Computed values

| formula | symmetry | functional | remark | volume [Å³/atom] |
|---|---|---|---|---|
| Nb8Ta3AlMo4 | Pm-3m | DFT-PBEsol | - | 17 |
| VMo4Sn | Cmmm | DFT-r2SCAN | - | 16 |
| Mo2Ti3C5 | C2/m | WC | - | 10 |
| Au4Ta2NbZr3 | Amm2 | DFT-PBEsol | - | 18 |
| Mo2Nb4Si3Ge | Amm2 | vdW-DF2 | - | 17 |
| Ga2In2TeS3 | Fmm2 | MS1 | - | 26 |
| Y4CN | Imma | DFT-PBEsol | - | 21 |
| InAlZnSiN4 | I-4 | SevenNet-0+D3(BJ) (machine-learned potential) | - | 12 |
| AgCuY2Se4 | Pm | PET-OMat-S (machine-learned potential) | - | 25 |
| Pd8Cr | I4/mmm | DFT-PBEsol | not the ground state | 14 |
| Cu2NiCo | C2/m | PET-OMat-S (machine-learned potential) | - | 11 |
| AlMn2Ta | Fm-3m | SevenNet-0 (machine-learned potential) | - | 14 |